According to GGA-PBEsol, a (101̄0)-oriented surface of As₂La₂Pt [P6₃/mmc] (15.0 Å film) has a density of states within about 0.2 eV of the Fermi energy of 0.294 states/eV per atom.
According to AM05, a (100)-oriented surface of FeGe₃La [I4mm] (6.5 Å film) has a density of states within about 0.2 eV of the Fermi energy of 0.821 states/eV per atom, a spin polarization P close to the Fermi level of -53.40 % and a highest spin magnetic moment among all atomic sites of 2.172 μB.
At the DFT-LDA level, a (101̄0)-oriented surface of Cu₂InMg [P6₃/mmc] (11.3 Å film) (remark: doubtful) shows a density of states within about 0.2 eV of the Fermi energy of 0.379 states/eV per atom.
At the r2SCAN+SOC level, a (100)-oriented surface of IST (In₃SbTe₂) [Immm] (4.3 Å film) (remark: doubtful) shows a density of states within about 0.2 eV of the Fermi energy of 0.479 states/eV per atom.
At the GGA-PBEsol level, NPtV₃ [C2/m] shows a density of states within about 0.2 eV of the Fermi energy of 0.834 states/eV per atom, a Hill-averaged shear modulus GH of 117.0 GPa, a VRH Young's modulus of 305.0 GPa, a νH of 0.303, a longitudinal wave velocity of the polycrystalline aggregate of 6.344 km/s and a transverse acoustic velocity vT in polycrystalline form of 3.373 km/s.
According to AM05, the (10-10) surface of BaLa2Co [P-3m1] (10.5 Å film) has a density of states within about 0.2 eV of the Fermi energy of 1.004 states/eV per atom.
According to r²SCAN, a (101̄0)-oriented surface of GeIn₂La₃ [P3̄m1] (14.0 Å film) has a density of states within about 0.2 eV of the Fermi energy of 0.828 states/eV per atom.
According to r²SCAN, a (101)-oriented surface of GeIr₃ [I4/mcm] (6.6 Å film) has a density of states within about 0.2 eV of the Fermi energy of 0.822 states/eV per atom.
According to optB88-vdW, a (001) thin film of SrZn (about 12 Å thick) has a density of states within about 0.2 eV of the Fermi energy of 0.924 states/eV per atom.
According to r2SCAN+SOC, LaAu2AgAl2 [P-3m1] has a density of states within about 0.2 eV of the Fermi energy of 0.460 states/eV per atom.
At the r²SCAN level, a (001)-oriented surface of AgAu [Imma] (10.1 Å film) (remark: doubtful) shows a density of states within about 0.2 eV of the Fermi energy of 0.240 states/eV per atom.
According to BEEF-vdW, the (001) surface of BaIrIn2 [Cmcm] (16.1 Å film) has a density of states within about 0.2 eV of the Fermi energy of 0.559 states/eV per atom.